Relaxed structures from a DFT study of Ag at the coincidence interface of Ru(0001) with N-terminated WC-type TaN(0001)

They can include metastable forms and reference structures, such as a clean host or a free molecule. Learned potentials proposed many of the starting structures, and made any amorphous part.

A slab (AgN52Ru96Ta39), relaxed in r2SCAN with the first 42 atoms held:
188
Lattice="10.8172 0 0 -5.4086 9.368 0 0 0 33.39" pbc="T T F"
Ta 4.583 0.255 13.347
Ta -0.413 1.661 13.347
Ta 8.302 3.828 13.335
Ta 3.303 5.285 13.347
Ta 6.23 6.021 13.335
Ta -1.652 6.719 13.335
Ta 7.492 0.954 13.354
Ta 2.491 2.4 13.387
Ta 5.381 3.136 13.359
Ta 0.409 4.535 13.359
Ta 1.243 7.454 13.354
Ta 4.147 8.16 13.354
Ta -3.725 8.898 13.359
N -2.918 5.523 14.436
N 7.064 2.662 14.49
N -0.89 3.343 14.483
N 4.998 4.857 14.483
N -0.022 6.229 14.49
N 5.84 7.677 14.49
N -2.044 8.369 14.483
N 9.161 0.468 14.593
N 1.214 1.15 14.598
N 4.213 1.919 14.598
N 2.047 4.132 14.598
N 2.891 6.958 14.593
N 0.83 9.143 14.593
Ru 2.39 0.808 16.337
Ru 5.179 0.779 16.27
Ru 7.926 0.835 16.33
Ru -0.256 0.883 16.27
Ru 3.921 3.108 16.337
Ru 1.163 3.284 16.337
Ru 2.551 5.538 16.27
Ru 3.827 7.844 16.33
Ru 1.129 7.889 16.33
Ru 6.608 3.131 16.376
Ru -1.511 3.24 16.385
Ru 5.219 5.446 16.385
Ru -2.918 5.523 16.42
Ru -0.2 5.601 16.376
Ru -4.344 7.837 16.376
Ru -1.644 7.882 16.385
N 9.145 0.488 6.51
N 1.241 1.208 6.515
N 4.154 1.928 6.515
N 7.065 2.648 6.507
N -0.841 3.37 6.507
N 2.074 4.09 6.515
N 4.987 4.812 6.507
N -2.919 5.531 6.499
N -0.006 6.25 6.507
N 2.907 6.973 6.51
N 5.818 7.695 6.507
N -2.087 8.412 6.507
N 0.825 9.133 6.51
Ta 4.567 0.24 7.512
Ta 7.479 0.962 7.509
Ta -0.422 1.685 7.511
Ta 2.49 2.402 7.522
Ta 5.399 3.123 7.512
Ta 8.312 3.844 7.501
Ta 0.411 4.561 7.512
Ta 3.324 5.283 7.512
Ta 6.235 6.008 7.501
Ta -1.67 6.725 7.501
Ta 1.243 7.444 7.509
Ta 4.155 8.17 7.509
Ta -3.749 8.891 7.512
N 9.148 0.476 9.092
N 1.248 1.2 9.099
N 4.152 1.922 9.1
N 7.063 2.636 9.089
N -0.834 3.356 9.09
N 2.074 4.076 9.1
N 4.981 4.8 9.09
N -2.918 5.522 9.081
N 0 6.241 9.089
N 2.905 6.964 9.092
N 5.819 7.689 9.089
N -2.083 8.41 9.09
N 0.828 9.126 9.092
Ta 4.573 0.242 10.469
Ta 7.484 0.959 10.468
Ta -0.419 1.676 10.469
Ta 2.491 2.4 10.486
Ta 5.4 3.123 10.469
Ta 8.315 3.838 10.456
Ta 0.411 4.558 10.469
Ta 3.319 5.282 10.469
Ta 6.233 6.005 10.456
Ta -1.667 6.724 10.456
Ta 1.242 7.445 10.468
Ta 4.155 8.164 10.467
Ta -3.746 8.887 10.469
N -2.918 5.523 11.846
N 9.152 0.469 11.89
N 1.253 1.197 11.896
N 4.152 1.93 11.896
N 7.067 2.638 11.869
N -0.836 3.344 11.866
N 2.068 4.074 11.896
N 4.972 4.809 11.866
N -0.003 6.244 11.869
N 2.897 6.965 11.89
N 5.817 7.686 11.869
N -2.072 8.415 11.866
N 0.832 9.134 11.89
Ru 1.137 1.635 18.403
Ru 3.831 1.611 18.403
Ru 6.527 1.604 18.41
Ru 9.248 1.621 18.406
Ru -0.2 3.958 18.439
Ru 2.504 3.956 18.403
Ru 5.185 3.953 18.439
Ru 1.162 6.294 18.411
Ru 3.846 6.306 18.406
Ru -0.213 8.642 18.406
Ru 2.491 8.645 18.39
Ru -2.921 8.659 18.439
Ru 5.191 8.67 18.41
Ru 7.893 3.961 18.452
Ru -1.561 6.298 18.452
Ru 6.549 6.31 18.451
Ru -0.216 0.848 20.54
Ru 5.189 0.832 20.541
Ru 7.897 0.84 20.53
Ru 2.5 5.519 20.541
Ru 1.139 7.862 20.529
Ru 3.845 7.867 20.529
Ru 2.483 0.841 20.564
Ru -1.566 3.185 20.557
Ru 1.146 3.185 20.565
Ru 3.844 3.17 20.565
Ru 6.551 3.174 20.558
Ru -2.917 5.523 20.571
Ru -0.211 5.528 20.558
Ru 5.201 5.52 20.557
Ru -4.276 7.864 20.558
Ru -1.57 7.861 20.557
Ru 1.137 1.619 22.712
Ru 3.843 1.619 22.712
Ru 6.547 1.617 22.711
Ru 9.251 1.616 22.708
Ru -0.213 3.961 22.706
Ru 2.49 3.964 22.709
Ru 5.193 3.961 22.705
Ru 7.898 3.961 22.709
Ru -1.565 6.305 22.71
Ru 1.141 6.306 22.706
Ru 3.839 6.307 22.702
Ru 6.546 6.306 22.709
Ru -2.918 8.646 22.705
Ru -0.211 8.647 22.702
Ru 2.49 8.645 22.699
Ru 5.192 8.646 22.705
Ru -0.21 0.836 24.83
Ru 2.488 0.839 24.841
Ru 5.188 0.837 24.83
Ru 7.898 0.837 24.836
Ru -1.565 3.187 24.832
Ru 1.138 3.181 24.839
Ru 3.84 3.181 24.839
Ru 6.543 3.186 24.834
Ru -2.92 5.523 24.848
Ru -0.214 5.523 24.839
Ru 2.489 5.523 24.833
Ru 5.191 5.522 24.838
Ru -4.273 7.867 24.846
Ru -1.567 7.867 24.845
Ru 1.133 7.862 24.83
Ru 3.844 7.86 24.83
Ru 1.137 1.621 26.886
Ru 3.842 1.621 26.886
Ru 6.532 1.627 26.882
Ru 9.267 1.628 26.881
Ru -0.214 3.961 26.882
Ru 2.489 3.961 26.885
Ru 5.193 3.959 26.882
Ru 7.898 3.962 26.887
Ru -1.565 6.305 26.885
Ru 1.139 6.308 26.882
Ru 3.841 6.305 26.882
Ru 6.544 6.303 26.885
Ru -2.92 8.648 26.887
Ru -0.217 8.646 26.889
Ru 2.489 8.628 26.879
Ru 5.193 8.644 26.889
Ag 7.903 0.834 29.117

A slab (AgN52Ru96Ta39), relaxed in r2SCAN with the first 42 atoms held:
188
Lattice="10.8172 0 0 -5.4086 9.368 0 0 0 33.39" pbc="T T F"
Ta 4.583 0.255 13.347
Ta -0.413 1.661 13.347
Ta 8.302 3.828 13.335
Ta 3.303 5.285 13.347
Ta 6.23 6.021 13.335
Ta -1.652 6.719 13.335
Ta 7.492 0.954 13.354
Ta 2.491 2.4 13.387
Ta 5.381 3.136 13.359
Ta 0.409 4.535 13.359
Ta 1.243 7.454 13.354
Ta 4.147 8.16 13.354
Ta -3.725 8.898 13.359
N -2.918 5.523 14.436
N 7.064 2.662 14.49
N -0.89 3.343 14.483
N 4.998 4.857 14.483
N -0.022 6.229 14.49
N 5.84 7.677 14.49
N -2.044 8.369 14.483
N 9.161 0.468 14.593
N 1.214 1.15 14.598
N 4.213 1.919 14.598
N 2.047 4.132 14.598
N 2.891 6.958 14.593
N 0.83 9.143 14.593
Ru 2.39 0.808 16.337
Ru 5.179 0.779 16.27
Ru 7.926 0.835 16.33
Ru -0.256 0.883 16.27
Ru 3.921 3.108 16.337
Ru 1.163 3.284 16.337
Ru 2.551 5.538 16.27
Ru 3.827 7.844 16.33
Ru 1.129 7.889 16.33
Ru 6.608 3.131 16.376
Ru -1.511 3.24 16.385
Ru 5.219 5.446 16.385
Ru -2.918 5.523 16.42
Ru -0.2 5.601 16.376
Ru -4.344 7.837 16.376
Ru -1.644 7.882 16.385
Ag 10.805 -0.001 4.824
N 9.177 0.473 6.474
N 1.21 1.178 6.48
N 4.152 1.931 6.511
N 7.063 2.642 6.501
N -0.85 3.361 6.506
N 2.074 4.083 6.509
N 4.992 4.81 6.502
N -2.925 5.532 6.492
N -0.008 6.245 6.503
N 2.913 6.967 6.51
N 5.81 7.727 6.47
N -2.088 8.415 6.507
N 0.83 9.131 6.505
Ta 4.575 0.24 7.507
Ta 7.5 0.959 7.505
Ta 2.474 2.381 7.522
Ta 5.399 3.122 7.509
Ta 8.307 3.854 7.492
Ta 0.415 4.556 7.513
Ta 3.32 5.273 7.505
Ta 6.227 6.029 7.498
Ta -1.67 6.723 7.501
Ta 1.241 7.444 7.507
Ta -0.425 1.711 7.556
Ta 4.135 8.153 7.55
Ta -3.722 8.881 7.556
N 9.14 0.481 9.078
N 1.255 1.206 9.088
N 4.151 1.923 9.1
N 7.061 2.635 9.088
N -0.826 3.352 9.098
N 2.076 4.079 9.099
N 4.982 4.799 9.089
N -2.916 5.518 9.081
N 0 6.242 9.088
N 2.906 6.971 9.099
N 5.82 7.679 9.075
N -2.089 8.409 9.098
N 0.824 9.128 9.093
Ta 4.572 0.243 10.468
Ta 7.48 0.96 10.464
Ta -0.418 1.676 10.473
Ta 2.493 2.403 10.483
Ta 5.399 3.123 10.467
Ta 8.315 3.838 10.454
Ta 0.412 4.559 10.47
Ta 3.32 5.283 10.467
Ta 6.234 6.001 10.453
Ta -1.667 6.723 10.456
Ta 1.241 7.446 10.468
Ta 4.154 8.165 10.47
Ta -3.747 8.887 10.473
N -2.918 5.522 11.845
N 9.15 0.47 11.89
N 1.254 1.198 11.896
N 4.152 1.93 11.895
N 7.067 2.638 11.868
N -0.837 3.345 11.866
N 2.068 4.074 11.895
N 4.971 4.81 11.865
N -0.003 6.245 11.87
N 2.896 6.964 11.89
N 5.817 7.684 11.869
N -2.071 8.414 11.866
N 0.832 9.134 11.89
Ru 1.136 1.635 18.403
Ru 3.83 1.611 18.403
Ru 6.527 1.604 18.411
Ru 9.247 1.621 18.406
Ru -0.201 3.958 18.439
Ru 2.504 3.956 18.403
Ru 5.185 3.953 18.439
Ru 1.161 6.295 18.411
Ru 3.845 6.306 18.406
Ru -0.213 8.642 18.406
Ru 2.49 8.646 18.39
Ru -2.922 8.659 18.439
Ru 5.191 8.671 18.411
Ru 7.892 3.961 18.452
Ru -1.562 6.298 18.452
Ru 6.549 6.31 18.452
Ru -0.216 0.849 20.541
Ru 5.187 0.832 20.541
Ru 7.896 0.84 20.529
Ru 2.5 5.519 20.542
Ru 1.138 7.861 20.529
Ru 3.845 7.866 20.53
Ru 2.482 0.842 20.565
Ru -1.567 3.186 20.558
Ru 1.145 3.186 20.565
Ru 3.843 3.171 20.565
Ru 6.55 3.175 20.559
Ru -2.918 5.523 20.572
Ru -0.211 5.528 20.559
Ru 5.2 5.52 20.558
Ru -4.277 7.865 20.559
Ru -1.571 7.861 20.558
Ru 1.136 1.619 22.712
Ru 3.842 1.62 22.712
Ru 6.547 1.617 22.706
Ru 9.249 1.616 22.702
Ru -0.214 3.962 22.705
Ru 2.489 3.964 22.712
Ru 5.192 3.962 22.705
Ru 7.897 3.96 22.71
Ru -1.565 6.305 22.711
Ru 1.139 6.307 22.706
Ru 3.838 6.307 22.702
Ru 6.544 6.306 22.71
Ru -2.919 8.648 22.706
Ru -0.211 8.648 22.703
Ru 2.489 8.646 22.692
Ru 5.19 8.647 22.706
Ru -0.218 0.839 24.835
Ru 2.487 0.84 24.84
Ru 5.193 0.839 24.835
Ru 7.897 0.838 24.835
Ru -1.567 3.18 24.837
Ru 1.136 3.181 24.84
Ru 3.839 3.181 24.84
Ru 6.543 3.18 24.838
Ru -2.921 5.524 24.841
Ru -0.215 5.523 24.838
Ru 2.488 5.524 24.834
Ru 5.19 5.523 24.837
Ru -4.274 7.867 24.839
Ru -1.569 7.867 24.838
Ru 1.137 7.867 24.835
Ru 3.838 7.866 24.835
Ru 1.138 1.621 26.887
Ru 3.839 1.622 26.887
Ru 6.547 1.618 26.883
Ru 9.249 1.619 26.884
Ru -0.214 3.963 26.883
Ru 2.488 3.962 26.887
Ru 5.192 3.96 26.883
Ru 7.898 3.96 26.881
Ru -1.566 6.306 26.881
Ru 1.137 6.308 26.883
Ru 3.84 6.305 26.883
Ru 6.543 6.305 26.881
Ru -2.922 8.648 26.883
Ru -0.215 8.647 26.884
Ru 2.488 8.646 26.881
Ru 5.19 8.646 26.884

A slab (AgN52Ru96Ta39), relaxed in r2SCAN with the first 42 atoms held:
188
Lattice="10.8172 0 0 -5.4086 9.368 0 0 0 33.39" pbc="T T F"
Ta 4.583 0.255 13.347
Ta -0.413 1.661 13.347
Ta 8.302 3.828 13.335
Ta 3.303 5.285 13.347
Ta 6.23 6.021 13.335
Ta -1.652 6.719 13.335
Ta 7.492 0.954 13.354
Ta 2.491 2.4 13.387
Ta 5.381 3.136 13.359
Ta 0.409 4.535 13.359
Ta 1.243 7.454 13.354
Ta 4.147 8.16 13.354
Ta -3.725 8.898 13.359
N -2.918 5.523 14.436
N 7.064 2.662 14.49
N -0.89 3.343 14.483
N 4.998 4.857 14.483
N -0.022 6.229 14.49
N 5.84 7.677 14.49
N -2.044 8.369 14.483
N 9.161 0.468 14.593
N 1.214 1.15 14.598
N 4.213 1.919 14.598
N 2.047 4.132 14.598
N 2.891 6.958 14.593
N 0.83 9.143 14.593
Ru 2.39 0.808 16.337
Ru 5.179 0.779 16.27
Ru 7.926 0.835 16.33
Ru -0.256 0.883 16.27
Ru 3.921 3.108 16.337
Ru 1.163 3.284 16.337
Ru 2.551 5.538 16.27
Ru 3.827 7.844 16.33
Ru 1.129 7.889 16.33
Ru 6.608 3.131 16.376
Ru -1.511 3.24 16.385
Ru 5.219 5.446 16.385
Ru -2.918 5.523 16.42
Ru -0.2 5.601 16.376
Ru -4.344 7.837 16.376
Ru -1.644 7.882 16.385
Ag 2.488 2.401 4.827
N 9.146 0.481 6.507
N 1.25 1.213 6.478
N 4.14 1.927 6.478
N 7.059 2.654 6.503
N -0.84 3.366 6.496
N 2.072 4.071 6.478
N 4.986 4.809 6.497
N -2.921 5.529 6.497
N -0.01 6.238 6.502
N 2.901 6.968 6.507
N 5.824 7.693 6.502
N -2.089 8.409 6.496
N 0.826 9.133 6.506
Ta 4.561 0.245 7.511
Ta 7.48 0.964 7.505
Ta -0.414 1.684 7.509
Ta 5.387 3.114 7.511
Ta 8.32 3.838 7.496
Ta 0.421 4.557 7.508
Ta 3.32 5.271 7.513
Ta 6.227 6.001 7.495
Ta -1.67 6.734 7.496
Ta 1.238 7.445 7.505
Ta 4.155 8.163 7.504
Ta -3.751 8.902 7.509
Ta 2.491 2.402 7.649
N 9.147 0.477 9.091
N 1.25 1.204 9.093
N 4.146 1.923 9.094
N 7.062 2.633 9.089
N -0.839 3.356 9.091
N 2.077 4.072 9.094
N 4.983 4.803 9.092
N -2.918 5.521 9.079
N 0.001 6.242 9.088
N 2.906 6.964 9.091
N 5.817 7.69 9.088
N -2.083 8.407 9.091
N 0.828 9.125 9.091
Ta 4.574 0.239 10.467
Ta 7.483 0.958 10.466
Ta -0.423 1.676 10.467
Ta 2.49 2.4 10.504
Ta 5.402 3.123 10.468
Ta 8.314 3.838 10.453
Ta 0.408 4.559 10.467
Ta 3.321 5.285 10.468
Ta 6.233 6.005 10.453
Ta -1.667 6.724 10.453
Ta 1.243 7.444 10.466
Ta 4.154 8.165 10.466
Ta -3.747 8.884 10.467
N -2.918 5.522 11.845
N 9.151 0.469 11.89
N 1.249 1.193 11.898
N 4.156 1.929 11.898
N 7.068 2.637 11.869
N -0.837 3.344 11.864
N 2.066 4.078 11.898
N 4.972 4.81 11.864
N -0.004 6.245 11.868
N 2.897 6.966 11.89
N 5.817 7.686 11.868
N -2.072 8.414 11.864
N 0.832 9.133 11.89
Ru 1.137 1.635 18.403
Ru 3.83 1.611 18.403
Ru 6.527 1.604 18.411
Ru 9.247 1.621 18.406
Ru -0.201 3.958 18.439
Ru 2.504 3.956 18.403
Ru 5.185 3.953 18.439
Ru 1.161 6.295 18.411
Ru 3.846 6.307 18.406
Ru -0.213 8.643 18.406
Ru 2.49 8.646 18.39
Ru -2.921 8.659 18.439
Ru 5.191 8.671 18.411
Ru 7.893 3.961 18.452
Ru -1.562 6.299 18.452
Ru 6.549 6.31 18.452
Ru -0.216 0.849 20.541
Ru 5.187 0.832 20.542
Ru 7.896 0.841 20.529
Ru 2.5 5.519 20.542
Ru 1.138 7.862 20.53
Ru 3.846 7.867 20.53
Ru 2.482 0.842 20.566
Ru -1.566 3.187 20.558
Ru 1.146 3.186 20.566
Ru 3.844 3.172 20.566
Ru 6.55 3.176 20.559
Ru -2.918 5.523 20.572
Ru -0.211 5.528 20.559
Ru 5.2 5.521 20.559
Ru -4.276 7.866 20.559
Ru -1.57 7.862 20.558
Ru 1.136 1.62 22.712
Ru 3.843 1.62 22.712
Ru 6.547 1.618 22.706
Ru 9.249 1.617 22.703
Ru -0.214 3.962 22.706
Ru 2.489 3.965 22.712
Ru 5.193 3.962 22.706
Ru 7.897 3.961 22.711
Ru -1.565 6.306 22.711
Ru 1.14 6.308 22.706
Ru 3.839 6.308 22.703
Ru 6.544 6.307 22.71
Ru -2.919 8.649 22.706
Ru -0.211 8.649 22.703
Ru 2.49 8.647 22.693
Ru 5.191 8.648 22.706
Ru -0.217 0.84 24.835
Ru 2.488 0.841 24.841
Ru 5.193 0.84 24.835
Ru 7.897 0.839 24.835
Ru -1.567 3.181 24.838
Ru 1.136 3.182 24.841
Ru 3.84 3.182 24.841
Ru 6.543 3.181 24.839
Ru -2.921 5.525 24.841
Ru -0.214 5.524 24.839
Ru 2.488 5.525 24.835
Ru 5.191 5.524 24.838
Ru -4.274 7.868 24.839
Ru -1.568 7.868 24.838
Ru 1.137 7.868 24.835
Ru 3.839 7.867 24.835
Ru 1.138 1.622 26.888
Ru 3.84 1.623 26.888
Ru 6.548 1.62 26.884
Ru 9.25 1.62 26.884
Ru -0.214 3.964 26.884
Ru 2.489 3.963 26.887
Ru 5.193 3.962 26.884
Ru 7.898 3.961 26.882
Ru -1.566 6.307 26.882
Ru 1.138 6.309 26.884
Ru 3.841 6.306 26.884
Ru 6.544 6.306 26.882
Ru -2.921 8.649 26.884
Ru -0.215 8.648 26.884
Ru 2.489 8.648 26.882
Ru 5.191 8.647 26.884

A slab (AgN52Ru96Ta39), relaxed in r2SCAN with the first 42 atoms held:
188
Lattice="10.8172 0 0 -5.4086 9.368 0 0 0 33.39" pbc="T T F"
Ta 4.583 0.255 13.347
Ta -0.413 1.661 13.347
Ta 8.302 3.828 13.335
Ta 3.303 5.285 13.347
Ta 6.23 6.021 13.335
Ta -1.652 6.719 13.335
Ta 7.492 0.954 13.354
Ta 2.491 2.4 13.387
Ta 5.381 3.136 13.359
Ta 0.409 4.535 13.359
Ta 1.243 7.454 13.354
Ta 4.147 8.16 13.354
Ta -3.725 8.898 13.359
N -2.918 5.523 14.436
N 7.064 2.662 14.49
N -0.89 3.343 14.483
N 4.998 4.857 14.483
N -0.022 6.229 14.49
N 5.84 7.677 14.49
N -2.044 8.369 14.483
N 9.161 0.468 14.593
N 1.214 1.15 14.598
N 4.213 1.919 14.598
N 2.047 4.132 14.598
N 2.891 6.958 14.593
N 0.83 9.143 14.593
Ru 2.39 0.808 16.337
Ru 5.179 0.779 16.27
Ru 7.926 0.835 16.33
Ru -0.256 0.883 16.27
Ru 3.921 3.108 16.337
Ru 1.163 3.284 16.337
Ru 2.551 5.538 16.27
Ru 3.827 7.844 16.33
Ru 1.129 7.889 16.33
Ru 6.608 3.131 16.376
Ru -1.511 3.24 16.385
Ru 5.219 5.446 16.385
Ru -2.918 5.523 16.42
Ru -0.2 5.601 16.376
Ru -4.344 7.837 16.376
Ru -1.644 7.882 16.385
Ag 6.204 5.999 3.086
Ta 6.237 6.002 5.71
N 4.956 4.76 6.374
N -2.859 5.509 6.358
N 5.807 7.733 6.374
N 9.129 0.458 6.546
N 7.029 2.703 6.513
N -0.896 3.377 6.549
N -0.006 6.268 6.541
N 2.986 6.965 6.517
N -2.119 8.336 6.514
N 1.265 1.134 6.557
N 4.187 1.908 6.551
N 2.125 4.127 6.558
N 0.83 9.125 6.551
Ta 4.523 0.203 7.498
Ta 7.481 1.016 7.494
Ta 5.349 3.149 7.547
Ta 8.309 3.892 7.542
Ta -1.665 6.658 7.532
Ta 1.297 7.417 7.494
Ta 4.213 8.199 7.543
Ta -0.403 1.724 7.551
Ta 2.449 2.392 7.56
Ta 0.445 4.524 7.551
Ta 3.378 5.263 7.554
Ta -3.788 8.853 7.556
N 9.146 0.495 9.108
N 1.245 1.228 9.133
N 4.137 1.911 9.116
N 7.066 2.629 9.084
N -0.808 3.343 9.124
N 2.051 4.061 9.133
N 4.883 4.704 9.102
N -2.779 5.484 9.089
N 0.018 6.234 9.104
N 2.898 6.964 9.088
N 5.784 7.825 9.101
N -2.078 8.417 9.086
N 0.828 9.126 9.104
Ta 6.234 6.005 10.325
Ta 4.576 0.239 10.474
Ta 7.481 0.957 10.472
Ta -0.422 1.682 10.491
Ta 2.488 2.394 10.508
Ta 5.388 3.119 10.473
Ta 8.326 3.841 10.461
Ta 0.417 4.557 10.492
Ta 3.316 5.271 10.475
Ta -1.658 6.716 10.458
Ta 1.244 7.448 10.472
Ta 4.158 8.176 10.47
Ta -3.753 8.895 10.476
N -2.931 5.528 11.828
N 9.148 0.468 11.899
N 1.251 1.193 11.909
N 4.155 1.927 11.905
N 7.066 2.636 11.878
N -0.838 3.347 11.88
N 2.072 4.073 11.909
N 4.981 4.815 11.851
N -0.002 6.249 11.878
N 2.896 6.966 11.899
N 5.818 7.674 11.853
N -2.07 8.415 11.875
N 0.832 9.134 11.893
Ru 1.137 1.634 18.403
Ru 3.831 1.611 18.403
Ru 6.527 1.604 18.411
Ru 9.247 1.621 18.406
Ru -0.201 3.958 18.44
Ru 2.504 3.956 18.403
Ru 5.185 3.953 18.439
Ru 1.162 6.295 18.411
Ru 3.846 6.306 18.406
Ru -0.213 8.642 18.406
Ru 2.49 8.645 18.39
Ru -2.922 8.659 18.439
Ru 5.191 8.67 18.411
Ru 7.893 3.961 18.453
Ru -1.561 6.298 18.452
Ru 6.549 6.31 18.452
Ru -0.215 0.848 20.541
Ru 5.187 0.831 20.542
Ru 7.897 0.84 20.529
Ru 2.5 5.518 20.542
Ru 1.138 7.861 20.529
Ru 3.845 7.866 20.53
Ru 2.482 0.841 20.565
Ru -1.566 3.186 20.558
Ru 1.146 3.185 20.566
Ru 3.843 3.171 20.565
Ru 6.55 3.174 20.559
Ru -2.918 5.522 20.572
Ru -0.21 5.527 20.559
Ru 5.2 5.52 20.559
Ru -4.276 7.864 20.559
Ru -1.57 7.861 20.558
Ru 1.136 1.619 22.712
Ru 3.843 1.619 22.712
Ru 6.547 1.616 22.706
Ru 9.249 1.616 22.702
Ru -0.214 3.961 22.706
Ru 2.49 3.963 22.712
Ru 5.193 3.961 22.706
Ru 7.897 3.96 22.71
Ru -1.564 6.304 22.711
Ru 1.14 6.306 22.706
Ru 3.839 6.307 22.702
Ru 6.544 6.306 22.71
Ru -2.919 8.647 22.706
Ru -0.211 8.647 22.703
Ru 2.49 8.646 22.693
Ru 5.191 8.646 22.706
Ru -0.217 0.838 24.835
Ru 2.488 0.839 24.841
Ru 5.193 0.838 24.835
Ru 7.898 0.837 24.835
Ru -1.567 3.179 24.837
Ru 1.137 3.181 24.84
Ru 3.84 3.18 24.84
Ru 6.544 3.179 24.839
Ru -2.921 5.523 24.841
Ru -0.214 5.522 24.839
Ru 2.488 5.524 24.835
Ru 5.191 5.522 24.838
Ru -4.274 7.866 24.839
Ru -1.568 7.867 24.838
Ru 1.137 7.866 24.835
Ru 3.839 7.865 24.835
Ru 1.138 1.62 26.887
Ru 3.84 1.621 26.887
Ru 6.548 1.617 26.884
Ru 9.25 1.618 26.884
Ru -0.213 3.962 26.883
Ru 2.489 3.961 26.887
Ru 5.193 3.959 26.883
Ru 7.899 3.959 26.881
Ru -1.565 6.305 26.881
Ru 1.138 6.307 26.884
Ru 3.841 6.304 26.884
Ru 6.544 6.304 26.881
Ru -2.921 8.647 26.884
Ru -0.214 8.646 26.884
Ru 2.489 8.646 26.882
Ru 5.191 8.645 26.884
